compound & symmetry & system & method & remark & result \\
\hline
AlB2-type VB2 & P6/mmm & - & r²SCAN + Boltzmann transport & this method missed its lab check & phonon-limited electron mean free path at 295 K along the a axis, calculated as ρλ divided by the phonon-limited resistivity 8.87 nm; electron mean free path in the c direction at 295 K, as the ρλ product over the electron-phonon resistivity 9.81 nm; a-axis electron mean free path at 295 K (current-weighted average) 9.50 nm; current-weighted electron mean free path along the c axis at 295 K 10.3 nm \\
β′-AgZn & - & - & PBEsol + Boltzmann transport & the same calculation in r2SCAN missed its lab check & electron mean free path λ at 295 K, from the ρλ product and the phonon-limited resistivity 15.3 nm; λ$_e$ (current-weighted, T = 295 K) 15.9 nm \\
ZrP & Fm-3m & - & r²SCAN + spin-orbit coupling + Boltzmann transport & the same calculation in r2SCAN missed its lab check; the mean free path is too short for Boltzmann transport to be reliable & electron mean free path λ at 295 K, from the ρλ product and the phonon-limited resistivity 3.42 nm; λ$_e$ (current-weighted, T = 295 K) 3.65 nm \\
ditantalum nitride & P$\bar{3}$m1, #164 & - & RPBE + Boltzmann transport & the same calculation in r2SCAN missed its lab check & phonon-limited electron mean free path at 295 K along the a axis, calculated as ρλ divided by the phonon-limited resistivity 5.65 nm; electron mean free path in the c direction at 295 K, as the ρλ product over the electron-phonon resistivity 6.41 nm; a-axis electron mean free path at 295 K (current-weighted average) 6.00 nm; current-weighted electron mean free path along the c axis at 295 K 6.65 nm \\
Au2ScAl & Fm-3m & - & r²SCAN + Boltzmann transport & this method missed its lab check; the phonons aren't converged; the lattice has imaginary phonons at 295 K in one or more functionals; the mean free path is too short for Boltzmann transport to be reliable & electron mean free path λ at 295 K, from the ρλ product and the phonon-limited resistivity 2.44 nm; λ$_e$ (current-weighted, T = 295 K) 2.80 nm \\
L21 Ni$_2$ZrAl & - & - & RPBE + Boltzmann transport & the same calculation in r2SCAN missed its lab check; the lattice has imaginary phonons at 295 K in one or more functionals; the mean free path is too short for Boltzmann transport to be reliable & electron mean free path λ at 295 K, from the ρλ product and the phonon-limited resistivity 1.64 nm; λ$_e$ (current-weighted, T = 295 K) 2.01 nm \\
LuNi$_2$Si$_2$ & I4/mmm, #139 & - & RPBE + Boltzmann transport & the same calculation in r2SCAN missed its lab check & phonon-limited electron mean free path at 295 K along the a axis, calculated as ρλ divided by the phonon-limited resistivity 5.56 nm; electron mean free path in the c direction at 295 K, as the ρλ product over the electron-phonon resistivity 6.40 nm; a-axis electron mean free path at 295 K (current-weighted average) 6.53 nm; current-weighted electron mean free path along the c axis at 295 K 7.20 nm \\
rock-salt YS & Fm-3m & - & PBEsol + Boltzmann transport & the same calculation in r2SCAN missed its lab check; the mean free path is too short for Boltzmann transport to be reliable & electron mean free path λ at 295 K, from the ρλ product and the phonon-limited resistivity 5.28 nm; λ$_e$ (current-weighted, T = 295 K) 5.40 nm \\
Li$_2$RhGa & F$\bar{4}$3m, #216 & - & r²SCAN + spin-orbit coupling + Boltzmann transport & the same calculation in r2SCAN missed its lab check & electron mean free path λ at 295 K, from the ρλ product and the phonon-limited resistivity 11.5 nm; λ$_e$ (current-weighted, T = 295 K) 12.0 nm \\
S-phase Al$_2$CuMg & - & - & PBEsol + Boltzmann transport & the same calculation in r2SCAN missed its lab check & phonon-limited electron mean free path at 295 K along the a axis, calculated as ρλ divided by the phonon-limited resistivity 21.3 nm; EMFP at 295 K, ∥ b (ρλ product / phonon-limited resistivity) 19.5 nm; electron mean free path in the c direction at 295 K, as the ρλ product over the electron-phonon resistivity 22.0 nm; a-axis electron mean free path at 295 K (current-weighted average) 23.6 nm; electron mean free path along [010], weighted by contribution to the current, at 295 K 21.5 nm; current-weighted electron mean free path along the c axis at 295 K 24.1 nm \\
vanadium aluminum carbide MAX phase & P6$_3$/mmc, #194 & - & RPBE + Boltzmann transport & the same calculation in r2SCAN missed its lab check & phonon-limited electron mean free path at 295 K along the a axis, calculated as ρλ divided by the phonon-limited resistivity 6.70 nm; electron mean free path in the c direction at 295 K, as the ρλ product over the electron-phonon resistivity 5.49 nm; a-axis electron mean free path at 295 K (current-weighted average) 7.68 nm; current-weighted electron mean free path along the c axis at 295 K 6.17 nm \\
TaPd2 & Immm & - & RPBE + Boltzmann transport & the same calculation in r2SCAN missed its lab check & phonon-limited electron mean free path at 295 K along the a axis, calculated as ρλ divided by the phonon-limited resistivity 5.36 nm; EMFP at 295 K, ∥ b (ρλ product / phonon-limited resistivity) 6.61 nm; electron mean free path in the c direction at 295 K, as the ρλ product over the electron-phonon resistivity 6.33 nm; a-axis electron mean free path at 295 K (current-weighted average) 7.71 nm; electron mean free path along [010], weighted by contribution to the current, at 295 K 7.56 nm; current-weighted electron mean free path along the c axis at 295 K 8.17 nm \\
B19 MoRh & - & - & PBEsol + Boltzmann transport & the same calculation in r2SCAN missed its lab check; the lattice has imaginary phonons at 295 K in one or more functionals & phonon-limited electron mean free path at 295 K along the a axis, calculated as ρλ divided by the phonon-limited resistivity 5.70 nm; EMFP at 295 K, ∥ b (ρλ product / phonon-limited resistivity) 5.52 nm; electron mean free path in the c direction at 295 K, as the ρλ product over the electron-phonon resistivity 6.78 nm; a-axis electron mean free path at 295 K (current-weighted average) 6.84 nm; electron mean free path along [010], weighted by contribution to the current, at 295 K 6.42 nm; current-weighted electron mean free path along the c axis at 295 K 7.42 nm \\
Cu$_3$Sn & P6$_3$/mmc, #194 & - & RPBE + Boltzmann transport & the same calculation in r2SCAN missed its lab check & phonon-limited electron mean free path at 295 K along the a axis, calculated as ρλ divided by the phonon-limited resistivity 11.9 nm; electron mean free path in the c direction at 295 K, as the ρλ product over the electron-phonon resistivity 13.5 nm; a-axis electron mean free path at 295 K (current-weighted average) 12.3 nm; current-weighted electron mean free path along the c axis at 295 K 14.2 nm \\
stage-1 LiC$_6$ & - & - & PBEsol + Boltzmann transport & the same calculation in r2SCAN missed its lab check & phonon-limited electron mean free path at 295 K along the a axis, calculated as ρλ divided by the phonon-limited resistivity 38.4 nm; electron mean free path in the c direction at 295 K, as the ρλ product over the electron-phonon resistivity 20.4 nm; a-axis electron mean free path at 295 K (current-weighted average) 41.3 nm; current-weighted electron mean free path along the c axis at 295 K 30.6 nm \\
MgIn$_3$ & Pm$\bar{3}$m, #221 & - & r²SCAN + Boltzmann transport & this method missed its lab check & electron mean free path λ at 295 K, from the ρλ product and the phonon-limited resistivity 12.0 nm; λ$_e$ (current-weighted, T = 295 K) 12.5 nm \\
CaAg2Ge2 & I4/mmm & - & r²SCAN + Boltzmann transport & this method missed its lab check & phonon-limited electron mean free path at 295 K along the a axis, calculated as ρλ divided by the phonon-limited resistivity 13.3 nm; electron mean free path in the c direction at 295 K, as the ρλ product over the electron-phonon resistivity 14.3 nm; a-axis electron mean free path at 295 K (current-weighted average) 14.1 nm; current-weighted electron mean free path along the c axis at 295 K 14.4 nm \\
fcc silver & - & - & RPBE + Boltzmann transport & - & electron mean free path λ at 295 K, from the ρλ product and the phonon-limited resistivity 41.4 nm; λ$_e$ (current-weighted, T = 295 K) 42.6 nm \\
Sc$_3$MgRu$_2$ & P4/mmm, #123 & - & PBEsol + Boltzmann transport & the same calculation in r2SCAN missed its lab check & phonon-limited electron mean free path at 295 K along the a axis, calculated as ρλ divided by the phonon-limited resistivity 9.54 nm; electron mean free path in the c direction at 295 K, as the ρλ product over the electron-phonon resistivity 10.1 nm; a-axis electron mean free path at 295 K (current-weighted average) 10.7 nm; current-weighted electron mean free path along the c axis at 295 K 11.0 nm \\
hcp rhenium & P6$_3$/mmc, #194 & - & r²SCAN + spin-orbit coupling + Boltzmann transport & the phonons aren't converged; the lattice has imaginary phonons at 295 K in one or more functionals & phonon-limited electron mean free path at 295 K along the a axis, calculated as ρλ divided by the phonon-limited resistivity 4.95 nm; electron mean free path in the c direction at 295 K, as the ρλ product over the electron-phonon resistivity 5.15 nm; a-axis electron mean free path at 295 K (current-weighted average) 5.58 nm; current-weighted electron mean free path along the c axis at 295 K 6.28 nm \\
tetragonal zirconium trialuminide & - & D0₂₃ structure & r²SCAN + spin-orbit coupling + Boltzmann transport & the same calculation in r2SCAN missed its lab check & phonon-limited electron mean free path at 295 K along the a axis, calculated as ρλ divided by the phonon-limited resistivity 19.4 nm; electron mean free path in the c direction at 295 K, as the ρλ product over the electron-phonon resistivity 18.4 nm; a-axis electron mean free path at 295 K (current-weighted average) 20.4 nm; current-weighted electron mean free path along the c axis at 295 K 19.7 nm \\
aluminum diboride & P6/mmm, #191 & - & r²SCAN + Boltzmann transport & this method missed its lab check & phonon-limited electron mean free path at 295 K along the a axis, calculated as ρλ divided by the phonon-limited resistivity 27.4 nm; electron mean free path in the c direction at 295 K, as the ρλ product over the electron-phonon resistivity 19.6 nm; a-axis electron mean free path at 295 K (current-weighted average) 29.9 nm; current-weighted electron mean free path along the c axis at 295 K 24.6 nm \\
NiAs-type rhodium monotelluride & - & - & r²SCAN + Boltzmann transport & this method missed its lab check & phonon-limited electron mean free path at 295 K along the a axis, calculated as ρλ divided by the phonon-limited resistivity 4.58 nm; electron mean free path in the c direction at 295 K, as the ρλ product over the electron-phonon resistivity 3.67 nm; a-axis electron mean free path at 295 K (current-weighted average) 4.79 nm; current-weighted electron mean free path along the c axis at 295 K 4.34 nm \\
LaCu$_2$ & P6/mmm, #191 & - & PBEsol + Boltzmann transport & the same calculation in r2SCAN missed its lab check & phonon-limited electron mean free path at 295 K along the a axis, calculated as ρλ divided by the phonon-limited resistivity 6.38 nm; electron mean free path in the c direction at 295 K, as the ρλ product over the electron-phonon resistivity 6.01 nm; a-axis electron mean free path at 295 K (current-weighted average) 6.72 nm; current-weighted electron mean free path along the c axis at 295 K 6.65 nm \\
C54 titanium disilicide & - & lattice parameters ordered a < b < c & PBEsol + Boltzmann transport & the same calculation in r2SCAN missed its lab check & phonon-limited electron mean free path at 295 K along the a axis, calculated as ρλ divided by the phonon-limited resistivity 11.0 nm; EMFP at 295 K, ∥ b (ρλ product / phonon-limited resistivity) 11.0 nm; electron mean free path in the c direction at 295 K, as the ρλ product over the electron-phonon resistivity 12.4 nm; a-axis electron mean free path at 295 K (current-weighted average) 12.0 nm; electron mean free path along [010], weighted by contribution to the current, at 295 K 12.5 nm; current-weighted electron mean free path along the c axis at 295 K 14.0 nm \\
Cd$_3$In & Pm$\bar{3}$m, #221 & - & RPBE + Boltzmann transport & the same calculation in r2SCAN missed its lab check; the lattice has imaginary phonons at 295 K in one or more functionals & electron mean free path λ at 295 K, from the ρλ product and the phonon-limited resistivity 6.73 nm; λ$_e$ (current-weighted, T = 295 K) 7.00 nm \\
fcc iridium & - & - & RPBE + Boltzmann transport & - & electron mean free path λ at 295 K, from the ρλ product and the phonon-limited resistivity 7.53 nm; λ$_e$ (current-weighted, T = 295 K) 8.11 nm \\
δ-Pd$_2$Al$_3$ & - & - & r²SCAN + spin-orbit coupling + Boltzmann transport & the same calculation in r2SCAN missed its lab check & phonon-limited electron mean free path at 295 K along the a axis, calculated as ρλ divided by the phonon-limited resistivity 23.0 nm; electron mean free path in the c direction at 295 K, as the ρλ product over the electron-phonon resistivity 25.0 nm; a-axis electron mean free path at 295 K (current-weighted average) 24.7 nm; current-weighted electron mean free path along the c axis at 295 K 27.4 nm \\
ditantalum silicide & I4/mcm, #140 & - & r²SCAN + Boltzmann transport & this method missed its lab check & phonon-limited electron mean free path at 295 K along the a axis, calculated as ρλ divided by the phonon-limited resistivity 4.22 nm; electron mean free path in the c direction at 295 K, as the ρλ product over the electron-phonon resistivity 5.11 nm; a-axis electron mean free path at 295 K (current-weighted average) 4.75 nm; current-weighted electron mean free path along the c axis at 295 K 5.81 nm \\
D022 NbPd$_3$ & I4/mmm, #139 & - & r²SCAN + Boltzmann transport & this method missed its lab check & phonon-limited electron mean free path at 295 K along the a axis, calculated as ρλ divided by the phonon-limited resistivity 10.4 nm; electron mean free path in the c direction at 295 K, as the ρλ product over the electron-phonon resistivity 9.84 nm; a-axis electron mean free path at 295 K (current-weighted average) 12.2 nm; current-weighted electron mean free path along the c axis at 295 K 12.2 nm \\
dihafnium silicide & I4/mcm, #140 & - & RPBE + Boltzmann transport & the same calculation in r2SCAN missed its lab check & phonon-limited electron mean free path at 295 K along the a axis, calculated as ρλ divided by the phonon-limited resistivity 8.18 nm; electron mean free path in the c direction at 295 K, as the ρλ product over the electron-phonon resistivity 7.49 nm; a-axis electron mean free path at 295 K (current-weighted average) 9.32 nm; current-weighted electron mean free path along the c axis at 295 K 8.74 nm \\
Li & Im-3m & - & RPBE + Boltzmann transport & - & electron mean free path λ at 295 K, from the ρλ product and the phonon-limited resistivity 9.42 nm; λ$_e$ (current-weighted, T = 295 K) 12.0 nm \\